Relaxed structures from a DFT study of the reaction SiF4* → SiF3* + F* on Si-terminated IrSi(011) (axes b < a < c) precovered with 15.3 Si per nm²

They can include metastable forms and reference structures, such as a clean host or a free molecule. Learned potentials proposed many of the starting structures, and made any amorphous part.

A slab (Ir48Si72), relaxed in rev-vdW-DF2 with the first 48 atoms held:
120
Lattice="13.176 0 0 -5.5698 11.9409 0 0 0 27.5" pbc="T T F"
Si 6.923 2.416 6
Si -0.296 2.818 6
Si 2.237 5.401 6
Si 8.194 5.803 6
Si -2.449 8.386 6
Si 3.507 8.788 6
Si 6.04 11.371 6
Si -1.179 11.774 6
Ir 0.398 0.6 6.788
Ir 4.62 2.107 6.788
Ir 8.888 3.585 6.788
Ir -0.066 5.092 6.788
Ir 4.201 6.571 6.788
Ir 8.423 8.078 6.788
Ir -0.485 9.556 6.788
Ir 3.737 11.063 6.788
Ir 6.696 0.194 7.05
Ir 10.963 1.672 7.05
Ir 2.009 3.179 7.05
Ir 6.277 4.657 7.05
Ir -2.677 6.164 7.05
Ir 1.59 7.643 7.05
Ir 5.812 9.15 7.05
Ir -3.096 10.628 7.05
Si 2.703 0.961 7.837
Si 8.66 1.364 7.837
Si 11.193 3.947 7.837
Si 3.973 4.349 7.837
Si 6.506 6.932 7.837
Si -0.713 7.334 7.837
Si 1.82 9.917 7.837
Si 7.777 10.319 7.837
Si 12.434 0.724 8.916
Si 5.215 1.126 8.916
Si 7.747 3.709 8.916
Si 0.528 4.111 8.916
Si 3.061 6.694 8.916
Si 9.018 7.096 8.916
Si -1.625 9.68 8.916
Si 4.331 10.082 8.916
Ir 10.131 0.415 9.704
Ir 1.222 1.894 9.704
Ir 5.444 3.401 9.704
Ir 9.712 4.879 9.704
Ir 0.758 6.386 9.704
Ir 5.025 7.864 9.704
Ir -3.929 9.371 9.704
Ir 0.339 10.849 9.704
Ir -1.367 2.998 9.914
Ir 3.325 0.032 10.024
Ir 7.525 1.504 10.01
Ir 2.823 4.483 9.966
Ir 7.106 5.975 10.043
Ir -1.826 7.486 10.002
Ir 2.431 8.954 9.968
Ir 6.652 10.461 9.958
Si 9.515 2.671 10.649
Si 3.489 2.318 10.744
Si 7.312 8.265 10.724
Si 0.182 8.609 10.734
Si -4.545 11.618 10.72
Si -1.154 5.245 10.765
Si 4.808 5.624 10.761
Si 2.61 11.223 10.782
Si 0.158 2.121 11.792
Si 8.547 4.993 11.817
Si 1.384 5.528 11.844
Si 3.923 8.026 11.823
Si -3.334 8.363 11.839
Si -0.781 11.031 11.85
Si 5.17 11.345 11.789
Si 6.019 2.482 11.862
Ir 11.031 1.706 12.405
Ir -2.674 6.153 12.616
Ir 5.876 9.205 12.611
Ir -3.091 10.635 12.608
Ir 6.723 0.25 12.737
Ir 8.315 2.696 12.74
Ir 1.669 7.783 12.75
Ir 4.064 1.294 12.839
Ir 2.026 3.34 12.816
Ir 3.669 5.816 12.843
Ir 7.883 7.203 12.825
Ir -1.055 8.728 12.783
Ir 7.469 11.726 12.841
Ir 6.281 4.735 12.878
Ir 3.279 10.27 12.918
Ir -0.578 4.376 13.03
Si 10.346 3.743 13.545
Si 9.182 0.581 13.577
Si 1.763 1.001 13.609
Si 8.196 9.506 13.616
Si 0.887 9.991 13.607
Si 4.357 3.57 13.671
Si -0.343 6.648 13.682
Si 5.596 7.007 13.669
Si 12.064 1.3 14.61
Si 7.891 4.159 14.73
Si 0.522 3.12 14.815
Si 9.559 5.911 14.83
Si 5.015 9.274 14.87
Si 1.957 6.784 14.973
Si -2.772 10.269 14.988
Si 2.444 4.444 15.096
Si 2.674 9.007 15.113
Si 6.625 0.418 15.168
Si 6.705 10.902 15.232
Si 4.648 1.595 15.273
Si -0.878 8.945 15.311
Si 8.436 1.92 15.436
Si 5.867 5.059 15.406
Si 7.947 7.524 15.36
Si -1.435 4.955 15.484
Si 2.673 0.529 15.717
Si 10.655 2.81 15.863
Si -0.125 6.839 16.193
Si 5.751 7.281 16.211
Si 8.487 9.62 16.191
Si 0.941 10.216 16.211
Si 4.277 3.656 16.352
